DFT results

reaction Ru(tmm)(CO)3* + O* → Ru(CO)3* + CH2C(CH2)CH2O* on Ru(0001) precovered with 10.1 O per nm², 1.59 nm² cell, tmm: trimethylenemethane by RPBE//rev-vdW-DF2 (remark: the barrier may be far too high, as the path may not begin at the reactant's lowest pose; the barrier may be too low, as DFT didn't follow the whole path; DFT didn't follow the whole path) → activation barrier from the separately adsorbed reactants 2.25 eV
reaction NH$_3$* + Cl* → NH$_2$* + HCl* on the Mo(111) surface by rev-vdW-DF2 (remark: this method missed its lab check; freeing the products takes more than this barrier; a reactant or product has no intact minimum) → activation barrier from the separately adsorbed reactants 1.78 eV